BaAu2SnSe4 in I222 was studied in DFT (PBEsol) (remark: doubtful), where its mean lattice thermal conductivity at 300 K equals 0.549 W/(m K) and its mean lattice thermal conductivity at 300 K with a single isotope of each element equals 0.550 W/(m K).
Within DFT (PBEsol), CuAuIn<sub>4</sub> in No. 123 is found to have a bulk modulus of 71 GPa.
Ti<sub>5</sub>Si in No. 155 was studied in TM, where its formation energy equals -0.34 eV/atom.
In<sub>3</sub>Ga<sub>2</sub>P<sub>2</sub>Sb<sub>3</sub> in No. 160 (uniaxial [0001] strain of +1%) was studied in r2SCAN meta-GGA, where its lowest optical phonon at the zone centre (negative if imaginary) equals 29.28 cm⁻¹.
Within r2SCAN meta-GGA, Cs<sub>2</sub>NaTa<sub>3</sub>O<sub>9</sub> in No. 164 (remark: doubtful) is found to have a hole mass (harmonic mean over directions) of 1.518 m_e.
Ga5NAs4 in I-4 was studied in HSE06 hybrid DFT (remark: without LO-TO splitting), where its highest zone-center phonon frequency equals 532 cm-1.
Within DFT (PBEsol), Li<sub>4</sub>CuNCl<sub>2</sub> in No. 71 is found to have a hole mass (harmonic mean over directions) of 1.020 m_e, a shear modulus (Hill average) of 22.89 GPa, a Young's modulus (Hill average) of 57.83 GPa, a Poisson's ratio (Hill average) of 0.263 and a longitudinal speed of sound in a polycrystal of 5.460 km/s.
Within r²SCAN+SOC, Mg<sub>2</sub>La<sub>2</sub>Pd in No. 139 (+3% biaxial strain in (001), no Poisson relaxation) (remark: doubtful) is found to have a density of states within about 0.2 eV of the Fermi level of 0.699 states/eV per atom.